{"formula": "HfTa2N", "sg": "P4/nmm", "xc": "PBEsol", "intrinsic resistivity at 300 K [μΩ-cm]": 29}
{"formula": "Cd4ZnS2Se3", "sg": "Imm2", "xc": "r2SCAN", "frequency of the lowest Γ-point optical mode (negative values denote imaginary frequencies) [cm-1]": 36.97}
{"formula": "thortveitite-type indium germanate", "case": "under +2.4% shear between [100] and [010]", "xc": "HSE06", "calculated direct band gap [eV]": 3.884, "ΔE vs. the undeformed cell [meV per atom]": 1.195, "shear stress τ [GPa]": 1.231, "experiment": "unstrained In2Ge2O7 (C2/m): band gap = 4.43 eV"}
{"formula": "MgS2Se2Zn3", "sg": "Amm2, #38", "xc": "LDA", "calculated band gap [eV]": 1.7}
{"formula": "Ag2CdSiSe2Te2", "sg": "C2", "xc": "SCAN+rVV10", "remark": "doubtful: it includes the strain energy of another functional's geometry", "formation enthalpy [eV atom⁻¹]": -0.2}
{"formula": "C2NTi3", "sg": "I4/mmm, #139", "xc": "SCAN", "remark": "doubtful: it includes the strain energy of another functional's geometry", "formation enthalpy [eV atom⁻¹]": -1.4}
{"formula": "Pt2S2Te4Zr", "sg": "P3m1, #156", "case": "under 1.5 GPa", "xc": "M06-SX", "calculated band gap [eV]": 0.0}
{"formula": "PtTa", "sg": "P4/mmm, #123", "xc": "EAM (force field)", "remark": "doubtful: it relaxed to a cell whose proportions differ from the given one's by over 8%", "elastic stiffness coefficient c11 [GPa]": 350.9, "elastic stiffness coefficient c12 [GPa]": 91.99, "elastic stiffness coefficient c13 [GPa]": 151.4, "elastic stiffness coefficient c33 [GPa]": 243.7, "elastic stiffness coefficient c44 [GPa]": 40.60}
{"formula": "Ni2SnSb", "sg": "P-6m2", "case": "+1.2% biaxial strain in the (0001) plane", "xc": "AM05", "electronic DOS in a window of about ±0.2 eV centered on the Fermi energy [states/eV per atom]": 0.492, "average vF [10⁵ m/s]": 6.604, "ΔE vs. the undeformed cell [meV per atom]": 3.070, "half-trace of the in-plane stress tensor (compression negative) [GPa]": 2.545}
{"formula": "S2SeY2", "sg": "R-3m, #166", "xc": "rVV10", "calculated band gap [eV]": 2.3}
{"formula": "GaN2Sc", "sg": "P2/m, #10", "case": "+2.4% biaxial strain in (100), no Poisson relaxation", "xc": "HSE06", "frequency of the lowest Γ-point optical mode (negative values denote imaginary frequencies) [cm-1]": -117.6}
{"formula": "MgS2Zn", "sg": "P3m1, #156", "case": "(0001) plane strained biaxially by -1.2%", "xc": "HSE06", "calculated band gap [eV]": 3.7}